When half-Heusler HfIrSb [F-43m] is calculated with rev-vdW-DF2, the mass per unit volume is 13.06 g/cm3 and the E_hull (compound itself excluded from the hull) is -190 meV atom⁻¹.

When cubic Dy2CdS4 [Fd-3m, cubic] is calculated with r2SCAN+rVV10, the mass per unit volume is 5.36 g/cm3 and the E_hull (compound itself excluded from the hull) is 16 meV atom⁻¹. Measurements on it find a density of 5.22 g/cm³ (spinel, directly measured).

We ran r2SCAN+rVV10 on tetragonal Mg(ClO2)2·6H2O [P42/nmc, tetragonal] and found that its mass per unit volume is 1.68 g/cm3, its E_hull (compound itself excluded from the hull) is 91 meV atom⁻¹ and its cohesive energy is 3.43 eV per atom. Experiment gives Mg(ClO2)2(H2O)6 (phase not stated) a density of 1.619 g/cm³.

We ran r²SCAN on orthorhombic HfRhAl [Pnma, orthorhombic] and found that its mass per unit volume is 10.14 g/cm3, its E_hull (compound itself excluded from the hull) is -36 meV atom⁻¹, its cohesive energy is 6.04 eV per atom and its density of states at the Fermi level is 0.47 per eV per atom.